Task: estimate the HSE06 on r2SCAN geometries result for an O atom (neighbours Ga at 1.87 Å (which has 4 O), Zn at 1.97 Å (4 O), In at 2.08 Å (4 O), Zn at 2.37 Å (5 O); 5.29 Å from the defect) at an O vacancy holding one H (charge 0; as H on metal; the missing O was bonded to 2 Ga and 1 Zn; nearest metals Ga at 1.9 Å, Zn at 1.9 Å, Ga at 2.5 Å, Ga at 3.2 Å and In at 3.4 Å) in amorphous In-Ga-Zn-O (In:Ga:Zn = 1:3:2) (remark: a learned potential made the glass; this form is never the stable one in HSE06).
Answer: s-orbital spin population in the atom's PAW sphere 0.008 electrons and on-site p spin magnetisation within the PAW radius 0.071 electrons

Task: estimate the r2SCAN+rVV10 result for w-AlN:B with B at 4.17% of cation sites ((0001) film, -1% biaxial strain, Al46B2N48 SQS cell, homogeneous polarization switching via the h-BN-like structure).
Answer: V_TS per cation 18.37 Å3, c/a ratio in the transition-state geometry 1.493 and computed bandgap (at the transition state) 4.23 eV

Task: estimate the CCSD(T)//ωB97X-D3(BJ) result for the dissociative ionization channel e⁻ + PbH3 → PbH2⁺ + H + 2e⁻ (gas phase, cation as an ion–neutral complex) (remark: not checked against measurements).
Answer: thermochemical threshold E_th(0 K) 7.99 eV

Q: What does r2SCAN+rVV10 give for one Ne atom in SiO2 (amorphous, densified) (at the transition state in the bottleneck of one simulation cell, within a ring of 7 Si and 7 O, centered 2.06 Å from the nearest atom of the unperturbed glass, shortest contact Ne···O 2.30 Å) (remark: the glass is a bond-switching model)?
A: The Bader charge on Ne is -0.04 e, the largest shift in position of a host atom is 0.31 Å and the distortion energy of the glass matrix is 0.29 eV.

Task: estimate the HSE06//r2SCAN+rVV10 result for the reaction O(surface) + 1/2 S2(g) → S(surface) + 1/2 O2(g) on initially bare bixbyite In2O3(111), after replacing 0.6 O per nm² by S (surface unit cell of 1.78 nm²) (remark: not checked against measurements).
Answer: mean ΔE_rxn from zero up to this coverage 0.19 eV

Task: estimate the LDA result for wurtzite-type GaN with zinc substituted on 16.7% and tantalum on 8.33% of the cation sites (fully relaxed, single Ga36Zn8Ta4N48 SQS, single domain) (remark: not checked against measurements).
Answer: second-order elastic constant C11 323 GPa, second-order elastic constant C12 138 GPa, second-order elastic constant C13 109 GPa, second-order elastic constant C33 347 GPa and second-order elastic constant C44 81 GPa

Q: What does ωB97M-V//r2SCAN+rVV10 give for the reaction Mn(NH3)* + 2 Cl* → Mn vacancy + MnCl2(NH3)(g) at a top Mn atom (originally bonded to 5 Cl) on MnCl2(10-14) (surface unit cell of 1.58 nm²) (remark: not checked against measurements)?
A: The etch product desorption energy is 3.07 eV.

Q: What does r2SCAN+rVV10 give for epitaxial Nb strained to the in-plane lattice of Al(111) (1 monolayer)?
A: The surface work function is 5.55 eV, the shortest distance between the first layer and substrate Al atoms is 2.81 Å, the surface-layer spin moment per atom, magnitude, from Hirshfeld analysis is 0.00 μB and the surface d-band center vs. E_F, top layer is 0.77 eV.

Q: What does HSE06 on r2SCAN geometries give for an H atom (neighbours Zn at 1.60 Å (which has 3 O), Zn at 1.76 Å (3 O); nearest O at 2.60 and 2.72 Å) at interstitial H (charge -1; as H on metal; nearest metals Zn at 1.6 Å, Zn at 1.8 Å, Zn at 2.8 Å, Zn at 3.2 Å and Ga at 3.3 Å) in amorphous gallium zinc oxide with an atomic Ga:Zn ratio of 1:2 (remark: such values missed their lab check, which had only other elements; a learned potential made the glass; usually not the lowest form at this charge; includes a lasting rearrangement of the glass)?
A: The nuclear quadrupole coupling constant C_Q of ²H is 0.059 MHz and the EFG asymmetry parameter η is 0.56.

Q: What does ωB97X-D3(BJ) give for gaseous AlCl(OiPr) (name: chloro(isopropoxo)aluminium)?
A: The distance between Al and Cl is 2.119 Å, the distance between Al and O is 1.679 Å and the Cl-Al-O bond angle is 121 deg.

Task: estimate the RPBE//r2SCAN+rVV10 result for the etch step *AlH2 + *H → AlH3(g) (the Al is an adatom, and takes H from the terrace) on H-covered Al(111) (8.2 H atoms per nm² on the terrace) (surface unit cell of 1.10 nm²) (remark: not checked against measurements; a higher saddle may lie on the way; other bonds change too).
Answer: kinetic barrier -0.10 eV, barrier for the reverse step, starting from the adsorbed products 0.18 eV and overall barrier including desorption (largest rise from any state to a later one) 0.34 eV

Q: What does RPBE-D3//r2SCAN+rVV10 give for Ru(acac)3 adsorbed on hydroxylated monoclinic HfO2(-111), with 2.3 terminal OH and 2.3 bridging OH per nm² (molecular adsorption, coverage 0.57 nm⁻²) (remark: not checked against measurements; partly dissociated, with a bond stretched by over 18%)?
A: The adsorption energy, negative when adsorption is favourable is -1.71 eV.

Task: estimate the ωB97M-V//ωB97X-D3(BJ) result for the gas-phase dissociative electron attachment e⁻ + HNiPr2 → NHiPr⁻ + iPr (parent molecule: diisopropylamine) (remark: not checked against measurements).
Answer: thermochemical threshold E_th(0 K) 2.72 eV

Task: estimate the r2SCAN on r2SCAN+rVV10 geometries result for a T-phase (P42/nmc) HfO2 (101) film with 6 layers of metal ions and vacuum on both sides (indexed on a 3.6 × 3.6 × 5.2 Å cell, 1×2 cell, bare, doped with 2 Y for Hf and 1 O vacancy per 89 Å² cell, dopants in the outermost cation layer) (remark: not checked against measurements; the doped film is only metastable).
Answer: dopant formation energy with bixbyite Y2O3 as source and monoclinic HfO2 as sink -1.115 eV per Y and Δ(E_vac,near − E_vac,far) on doping (faces near to and far from the dopants) -0.15 eV

Task: estimate the optB88-vdW//rev-vdW-DF2 result for SiCl adsorbed on Ir(111) (1.03 nm² surface supercell).
Answer: mean formation energy per adsorbate at 7.8 per nm², referenced to SiH4(g), HCl(g) and H2(g) -2.76 eV, mean formation energy per adsorbate at 8.7 per nm², referenced to SiH4(g), HCl(g) and H2(g) -2.55 eV and mean formation energy per adsorbate at 9.7 per nm², referenced to SiH4(g), HCl(g) and H2(g) -2.28 eV

Task: estimate the CCSD(T)//ωB97X-D3(BJ) result for the gas-phase dissociative electron attachment e⁻ + Ru(dmpd) → Ru⁻ + dmpd (dmpd: 2,4-dimethylpentadienyl) (remark: not checked against measurements; some of this molecule's thresholds have a large triples correction; an atom's spin-orbit lowering may be too small).
Answer: thermochemical threshold E_th(0 K) 2.22 eV